Computed values

[GGA-PBEsol] B2 YZn: DOS within ~0.4 eV of EF = 0.914 states/eV per atom
[r²SCAN+rVV10] PtNiGe2 (#11), Au substitutional on Pt, dopant: Au, 25%: DOS within ~0.4 eV of EF = 0.340 states/eV per atom
[r²SCAN] Ta3B2 (P4/mbm), Ga substituting for B, 25% Ga (remark: doubtful: the average over energy may be far from the value at the Fermi level itself, and can even change the other way): DOS within ~0.4 eV of EF = 0.312 states/eV per atom
[HSE] MgMo2O5 (#63) (remark: doubtful: the cell's symmetry or starting geometry may have kept it from a lower structure): DOS within ~0.4 eV of EF = 0.327 states/eV per atom
[GGA-PBEsol] Ag2Cu7 (#12): DOS within ~0.4 eV of EF = 0.296 states/eV per atom
[rev-vdW-DF2] Pd2Si (dipalladium silicide) (#189), Re substitutional on Si (site 2 of 2), dopant: Re, 5.56%: DOS within ~0.4 eV of EF = 0.273 states/eV per atom
[N12] YCu4P2 (P42/mnm), neutral P-on-Cu antisite, 28-atom cell: DOS within ~0.4 eV of EF = 0.249 states/eV per atom
[HSEsol] Hf4GeC2S (#187), neutral Hf self-interstitial, 32 atoms per supercell: DOS within ~0.4 eV of EF = 0.286 states/eV per atom